When the second intermediate in the aqueous cleavage of the B-O bond of B(OH)F-OSi(OH)3 (a cluster model of borosilicate glass) by HF with HCl (3 further explicit waters, etchant at 1 mol/L, its parts already together, associative path; at this point: adduct) is calculated with B3LYP-D4/C-PCM, the B-O distance (bond to the leaving group) is 1.530 Å.
When the third transition state in the aqueous cleavage of the B-O bond of BF2-OSi(OH)3 (a cluster model of borosilicate glass) by H3PO4 with H3O⁺ (3 further explicit waters, etchant at 1 mol/L, its parts already together, associative path; at this point: B-O breaks) is calculated with B3LYP-D4/C-PCM, the B-O distance (bond to the leaving group) is 2.249 Å and the magnitude of the imaginary frequency is 58 cm-1.
We ran B3LYP-D4/C-PCM on the second transition state in the aqueous cleavage of the B-O bond of B(OH)2-OSi(OH)3 (a cluster model of borosilicate glass) by acid hydrolysis with H3O⁺ (2 further explicit waters, etchant at 1 mol/L, associative path; at this point: H transfer) (remark: a structure keeps a stray imaginary mode) and found that its B-O distance (bond to the leaving group) is 1.513 Å and its magnitude of the imaginary frequency is 179 cm-1.